Computed values

| Compound | Space group | Case | Theory | Result |
|---|---|---|---|---|
| IrCo(10-11) slab | P-3m1, trigonal | 8.8 Å thick film | PBEsol+DMFT | computed band gap E_g 0.0 eV |
| AuAgIn | I4mm | - | r2SCAN meta-GGA | near-Fermi-level density of states (DOS, window half-width ≈ 0.2 eV) 0.244 states/eV per atom |
| Cr3GaC | Cmcm, orthorhombic | - | DFT (PBEsol) | bulk modulus B 193 GPa |
| SnAl2O4 | Ama2, orthorhombic | neutral vacancy on the O sublattice (site 1 of 3), supercell size: 42 atoms | DD-RSH-CAM | computed maximum bandgap in the neighbourhood of the Fermi energy 4.475 eV; computed gap between the highest occupied and lowest unoccupied levels 4.475 eV |